Calculated properties

## BaMg2F6 (space group P-3m1)
PET-MAD-S 1.6+D3(BJ) (machine-learned potential) results
E_form: -3.77 eV atom⁻¹

## Rb2Cu2Ti2PN3 (space group Fmm2)
PW91 results
E_form: -0.73 eV atom⁻¹

## CrCl₂ (chromium(II) chloride) (space group Pnn2, no. 34)
optB88-vdW results
E_form: -1.26 eV atom⁻¹
expt.: CrCl2 (Pnnm): formation enthalpy -395 kJ/mol (298 K)

## Ge₂InGaSe₅ (space group P3m1, no. 156)
DFT-PBE results
remark: doubtful: it includes the strain energy of another functional's geometry
E_form: -0.34 eV atom⁻¹